Computed values

* Y4N2STe2 in C2/m: PBEsol (remark: without LO-TO splitting) highest Γ-point phonon frequency 639 1/cm